| Compound | Space group | System | Method | Remark | Result |
|---|---|---|---|---|---|
| W interstitial defect inside an unsupported 2H-WS2 monolayer with 4% in-plane biaxial tensile strain | - | - | r²SCAN+rVV10 | not checked against measurements | binding energy of the free neutral atom to the sheet (positive if bound) 4.07 eV |
| SiCl2 adsorbed on Si-terminated C54-TiSi2(111) precovered with 8.8 Si per nm² | - | 1.36 nm² cell | RPBE//rev-vdW-DF2 | the same calculation in rev-vdW-DF2 missed its lab check on clean surfaces | adsorption energy E_ads (negative = bound) -1.14 eV; adsorption energy difference from the bare surface (positive if weaker) 0.12 eV |
| w-AlN | - | carbon interstitial defect (C_i), charge 0, spin 1, about Cs symmetry, nucleus: N with 1 C at 1.31 Å and 2 Al at 1.81 to 1.86 Å, 1.31 Å from the atom with the most spin | HSE06 | the ground state is unsure | isotropic ¹⁴N hfcc 7.94 MHz; axial part b of the ¹⁴N hyperfine interaction (A∥ = a_iso + 2b) 9.18 MHz; e²Qq/h (¹⁴N) 1.30 MHz; electric field gradient asymmetry parameter 0.48; Voronoi spin population of the atom 0.649 electrons; s-projected spin magnetization within the atom's PAW sphere 0.013 electrons |
| OH-terminated α-cristobalite SiO2(101) with 4.9 single Si-OH groups per nm² | - | band of the Si-O stretch of OH bonded to Si (mixed with the bend of OH bonded to Si; motion of the slab's own bonds; 3 modes per cell) at the reacting site before the step Hf-O-H* + ZrCl4 → Hf-O-ZrCl3* + HCl (earlier: HfCl4 binds at O-H and loses Cl as HCl, then H2O replaces the grafted group's Cl with OH, releasing HCl (three times)), 1.6 nm² surface cell | PBEsol | not checked against measurements | IR band intensity per simulation cell (electric field along the surface normal) 140 km/mol |
| amorphous oxide with a metal composition of In:Ga:Zn = 2:3:1 | - | Ga atom (neighbours O at 1.84, 1.85, 1.89 and 1.92 Å; nearest metal Zn at 3.03 Å; 4.39 Å from the defect) at an O vacancy (charge +1; the missing O was bonded to 1 In and 2 Ga; nearest metals Ga at 1.8 Å, Ga at 2.0 Å, In at 2.3 Å, Ga at 3.4 Å and Zn at 3.6 Å) | LAK on r²SCAN geometries | a learned potential made the glass; this form is never the stable one in HSE06 | s-projected atomic spin population (PAW sphere) 0.004 electrons; p component of the local spin magnetization in the PAW sphere 0.003 electrons; atomic d spin population ρ_d within the PAW radius 0.001 electrons |
| cubic BAs | F-43m | Be on B's site, charge -1 | r2SCAN | - | diagonal element of the isotropic on-site force-constant matrix of Be 13.8 eV/Å² |
| OSG network (SiCOH) of composition Si30C10O55H30 with a third as many CH3 groups as silicon atoms | - | one Kr atom, deepest energy well in a single cell, centered 2.65 Å from the closest atom of the undisturbed matrix, with a closest contact of 2.87 Å between Kr and H | r²SCAN+rVV10 | not checked against measurements; the glass is a bond-switching model | solution energy (relative to the free gas, negative if bound) -0.26 eV; zero-point energy correction to the solution energy 0.01 eV |
| reaction of [Ge(OH)4] with H⁺ and Cl⁻ in water to give [GeCl(OH)3] and H2O | - | - | LC-ωPBE-D3(BJ)/SMD//B3LYP-D4 with no outer waters and a literature proton hydration energy | not checked against measurements, and ωB97M-V/SMD's mean absolute error on binding constants is 8.1 log units | log_10 K (25 °C) 6.1 |
| the gas-phase dissociation SnMeF3⁻ → SnF3 + CH3⁻ | - | - | ωB97M-V//ωB97X-D3(BJ) | not checked against measurements | ΔE of dissociation at 0 K 4.34 eV |
| the gas-phase dissociative electron attachment e⁻ + GeF3(OH) → GeF3 + OH⁻ | - | - | PBE0-D3(BJ)//ωB97X-D3(BJ) | not checked against measurements | thermochemical reaction threshold ΔE(0 K) 2.66 eV |
| gas-phase reaction of CuCl with HCl giving the oxidative-addition product CuHCl2 | - | - | CCSD(T)//ωB97X-D3(BJ) | the same calculation in ωB97M-V missed its lab check on activation energies; its basis overbinds saddles with such heavy atoms, so the barrier is probably too low | TS enthalpy relative to isolated reactants (triplet surface, T = 298 K) 251.1 kJ/mol |
| substitutional N at the O site in a-InGaZnO with In:Ga:Zn = 2:1:1 | - | O site, host distances d(O–Ga) = 1.86, 1.88 Å, d(O–Zn) = 2.10 Å, d(O–In) = 2.14 Å, E_F = E_CBM, μ = ½E(N2) and ½E(O2) | HSE06 | a learned potential made the glass; not checked against measurements, and a related check on crystals missed; one site in one model | formation energy in charge state +1 5.51 eV; formation energy in charge state -1 3.60 eV |
| Cu | Fm-3m, No. 225 | pair of substitutional rhodium (replacing copper) and interstitial oxygen atoms, supercell of 108 sites, pair distance 2.06 Å, 4 shared host neighbours, O with 5 neighbouring Cu | r2SCAN | - | relaxation volume change ΔV_rel on pairing 0.1 Å³; max. displacement of a matrix atom 0.28 Å; Bader charge on Rh -0.20 e; minimum Rh-Cu distance 2.51 Å; off-center displacement of Rh 0.13 Å; Bader charge on O -1.10 e |
| non-crystalline Si3N4 with 4.3 surface NH2 and 4.3 surface NH per square nanometer | - | bis(ethylcyclopentadienyl)ruthenium adsorbed on a full inhibitor layer of pivalic acid (bound by tBuCOOH + NH2* → C5H9O2* + NH3; 3.4 per nm²), less one molecule per cell,, surface cell area 1.16 nm² | transition-state theory on r²SCAN+rVV10 | not checked against measurements; one patch of a glass that a learned potential made; the slab has a lower form; with estimated vibrations | Arrhenius activation energy of molecular desorption at 250 °C 0.73 eV; log10 A (s⁻¹), molecular desorption, 250 °C 18.2; log10(k_des/s⁻¹) for molecular desorption at 150 °C 9.5; log10(k_des/s⁻¹) for molecular desorption at 250 °C 11.2; log10(k_des/s⁻¹) for molecular desorption at 350 °C 12.3 |
| rhombohedral GeTe | - | titanium atom occupying a germanium lattice site (Ti_Ge), each chemical potential set to the energy per atom of the pure element | rev-vdW-DF2 with HSE06 band edges | not checked against measurements | defect formation energy at mid-gap -0.28 eV; thermodynamically stable charge state at E_F = E_VBM + E_g/2 2 e |
| Al_4/InP(110) (clean surface) | - | adsorbed without reacting with the surface | PBEsol | the same calculation in r2SCAN+rVV10 missed its lab check; may include a change of the surface itself; rests on an intact structure that is metastable against reacting with the surface; the heaped form may be barely stable, or a saddle; the flat form isn't level | energy of the heaped or upright form less the flat-lying form 0.94 eV |
| production of NH2⁻ plus SnF3 by dissociative attachment of a free electron to vapor-phase SnF3(NH2) | - | - | r²SCAN-D4//ωB97X-D3(BJ) | not checked against measurements | thermochemical reaction threshold ΔE(0 K) 2.32 eV |
| SiH(CH3)3(ads) → SiH(CH3)2(ads) + CH3(ads) on Ir(111) | - | - | harmonic transition-state theory on r²SCAN+rVV10//rev-vdW-DF2 | the same calculation in rev-vdW-DF2 missed its lab check on barriers; it probably has a faster way to split | lg(k_fwd/s⁻¹) at 200 °C 0.8; lg(k_fwd/s⁻¹) at 300 °C 2.6; lg(k_fwd/s⁻¹) at 400 °C 3.8; log10 of the reverse rate constant in s⁻¹ at 300 °C, per site at unit coverages -5.5; base-10 logarithm of the reactive sticking coefficient at 300 °C -7.6 |
| atomically smooth, adsorbate-free Ti-terminated TiSi(100) with the FeB structure | - | terminated with the top layer 0.86 Å above the next ((Si)) layer, (1×1) surface cell | r²SCAN + Boltzmann transport | this method missed its lab check on pure metals | drift-momentum loss fraction 1 − p on electron scattering (specular = 0) 0.264; excess resistivity × film thickness per surface, thick-film limit, mean over current directions 14.94 μΩ cm nm; thickness-normalized surface resistivity contribution, Δρ·t per surface, thick film, [010] current direction 16.63 μΩ cm nm; thickness-normalized surface resistivity contribution, Δρ·t per surface, thick film, [001] current direction 13.33 μΩ cm nm; diffuse scattering fraction 1 - p before relaxation (0 for specular scattering) 0.236; resistivity increase due to surface scattering times film thickness, per surface, for thick films with specularity set to zero 56.52 μΩ cm nm |
| amorphous In-Ga-Zn oxide (In:Ga:Zn = 2:1:2) | - | O atom (bonded to 2 In and 1 Ga; 2.67 Å from the defect) at interstitial H (charge +1; as a hydroxyl; nearest metals In at 2.6 Å, In at 2.7 Å, Zn at 2.7 Å, Zn at 2.8 Å and Zn at 3.0 Å) | HSE06 on r²SCAN geometries | such values missed their lab check; a learned potential made the glass | oxygen-17 quadrupolar coupling C_Q 6.01 MHz |
| gaseous TiF3(NMe2) | - | name: (dimethylamido)trifluorotitanium | binary-encounter-Bethe (BEB) theory on Hartree-Fock orbitals with an ωB97M-V threshold | not checked against measurements; Hartree-Fock's electronic state may differ from DFT's | peak electron-impact TICS 12.4 Å²; E(σ_max) for electron-impact ionization 98 eV |
| gaseous TiCl3(OPh) | - | name: trichloro(phenoxo)titanium | ωB97M-V//ωB97X-D3(BJ) | - | carbon 2p content of the orbital vacated by vertical electron removal 81 %; oxygen 2p content of the orbital vacated by vertical electron removal 12 %; √⟨r²⟩ of the orbital emptied upon vertical ionization 2.1 Å |
| ZrO2 with the monoclinic P21/c structure and dual cation substitution by Sr (3.12%) and Mo (3.12%) | - | fully relaxed Zr30SrMoO64 supercell, one special quasi-random structure | HSE06 | not checked against measurements | shortest cell edge in the pseudocubic setting 5.164 Å; intermediate pseudo-cubic cell parameter 5.205 Å; longest pseudocubic lattice parameter 5.341 Å |
| gas-phase oxidative addition WCp2 + CH4 → WH(CH3)Cp2 | - | - | r²SCAN-D4//ωB97X-D3(BJ) | the same calculation in ωB97M-V missed its lab check on transition metals' reaction enthalpies; strong spin-orbit coupling is left out | H(products) − H(reactants) at 298 K -74.8 kJ/mol |
| bare Rh(111) | - | O atom (bonded to H and C, and to Rh of the surface; donating an H bond to O) of intact adsorbed hexafluoroacetylacetone (enol), coverage 1.01 per nm² | r²SCAN ΔSCF on r²SCAN+rVV10 geometries | its lab check passed, but had no case like this | O 1s binding energy (referenced to the Fermi level, calibrated to one measured line) 532.31 eV |
| a free-standing (-101) film of 8 cation layers cut from monoclinic (P21/c) HfO2 | - | with 1 × (3 O replaced by 2 N) on each face per 35 Å² cell | HSE06 on r²SCAN+rVV10 geometries | not checked against measurements | surface energy γ (mean of both faces, relative to the crystal and free NH3 and H2O at 0 K) 3.31 J m-2; E_rel w.r.t. bulk monoclinic P21/c, NH3(g) and H2O(g) at 0 K 895.5 meV per cation; oxygen-to-nitrogen exchange reaction energy of the bare film with NH3, evolving H2O, per 3 O replaced by 2 N (negative when favoured) 3.987 eV; absolute vacuum-level difference between the two surfaces 0.00 eV; shift in bulk-based ionization potential from the bare-slab value (averaged over both surfaces) -0.03 eV |
| 4H-SiC (P63mc) doped with 7.6×10²⁰ cm⁻³ Sb (1.56% of the C sublattice) | - | periodically repeated neutral dopants, h site coordinated by 4 Si, r2SCAN lattice constants of the pristine host, site symmetry 3m, no SOC | HSE06 on r²SCAN geometries | not checked against measurements; another form is close in energy, and other methods may prefer it; the Fermi level is uncertain | Fermi level relative to the conduction band minimum 0.304 eV |
| NCCN* → CCN* + N* on Ru(10-15) | - | - | harmonic transition-state theory on RPBE//rev-vdW-DF2 | - | lg(k_fwd/s⁻¹) at 200 °C 4.4; lg(k_fwd/s⁻¹) at 300 °C 6.0; lg(k_fwd/s⁻¹) at 400 °C 7.2; log10 of the reverse rate constant in s⁻¹ at 300 °C, per site at unit coverages -6.9 |
| InGaZnO4 (amorphous, low density, 5.53 g/cm³) | - | O atom (bonded to 2 In and 1 Ga; 3.74 Å from the defect) at an O vacancy holding one H (charge +1; as H on metal; the missing O was bonded to 2 In and 1 Ga; nearest metals Ga at 2.0 Å, In at 2.1 Å, In at 2.7 Å, Ga at 3.0 Å and Zn at 3.3 Å) | r2SCAN | not checked against measurements; a learned potential made the glass; without the cell's charged background, about 0.2 eV higher per unit of positive charge; with the core hole its sign may differ | O 1s binding energy shift in the initial-state approximation, relative to the O mean in the pristine film 0.08 eV; ΔE_B(O 1s, initial state) with respect to the same site in the defect-free cell 0.14 eV |
| amorphous oxide with a metal composition of In:Ga:Zn = 1:1:4 | - | In atom (bonded to 6 O at 2.03 to 2.33 Å), defect-free quenched configuration #3 | r²SCAN with semicore states | such values missed their lab check, which had only other elements; a learned potential made the glass | ¹¹⁵In nuclear quadrupole coupling constant (C_Q) -315 MHz |
| diamond cubic Si | - | tantalum interstitial defect (Ta_i), net spin moment: 2 μB for charge +1, 1 μB for charge 0 | DD-r²SCAN | the spin is unsure; such values missed their lab check | Franck–Condon relaxation energy in charge state +1 after a vertical transition from charge state 0 0.08 eV; Huang–Rhys S of the final charge state +1 after a vertical transition at the geometry of charge state 0 3.3; 1D effective phonon energy ħΩ, charge +1, +1/0 CCD 24 meV; Franck–Condon relaxation energy in charge state 0 after a vertical transition from charge state +1 0.08 eV; Huang–Rhys S of the final charge state 0 after a vertical transition at the geometry of charge state +1 3.2; 1D effective phonon energy ħΩ, charge 0, +1/0 CCD 25 meV |
| gas-phase reaction SiH(CH3)3 → Si(CH3)2 + CH4 | - | - | CCSD(T)//PBE0-D3(BJ) | not checked against measurements | 298 K enthalpy of reaction 218.8 kJ/mol |